With r2SCAN molecular dynamics, we obtain for one impact of a neutral 50 eV Xe atom on chlorine-terminated silicon (100) in the 2×1 reconstruction (one Cl at each end of every dimer) (perpendicular incidence, target point 0.1 Å from the highest Si, line 0.75 Å from Cl lying 1.9 Å above the top and 0.10 Å from Si lying at the top, substrate at 0 K, depth zero at the host's highest atom and negative above it) (remark: one trajectory, not a mean) a total kinetic energy of the slab atoms after 1.3 fs of 0.00 eV, a total kinetic energy of the slab atoms after 8.9 fs of 0.00 eV, a total kinetic energy of the slab atoms after 16.5 fs of 0.01 eV, a total kinetic energy of the slab atoms after 24.2 fs of 0.41 eV, a total kinetic energy of the slab atoms after 32.7 fs of 6.17 eV and a total kinetic energy of the slab atoms after 43.6 fs of 22.53 eV. Calculations on one impact of a neutral 35 eV Ar atom on bare a-Al₂O₃ surface (normal incidence (polar angle 0°), impact parameter 0.1 Å to the highest atom (O), 0.10 Å to top O and 1.49 Å to Al 0.5 Å below the top, slab temperature 0 K, depths below the host's topmost atom, negative above) with r2SCAN molecular dynamics (remark: the total energy wasn't well conserved; one trajectory, not a mean; a learned potential made the glass) yield a total kinetic energy of the slab atoms after 1 fs of 0.00 eV, a total kinetic energy of the slab atoms after 6 fs of 0.00 eV, a total kinetic energy of the slab atoms after 11 fs of 0.06 eV, a total kinetic energy of the slab atoms after 17.2 fs of 3.45 eV, a total kinetic energy of the slab atoms after 19.5 fs of 7.42 eV and a total kinetic energy of the slab atoms after 25.8 fs of 19.34 eV.